Computed values

SnCuSr (P4/nmm) by HSE06 => cell volume per atom 26 A^3/atom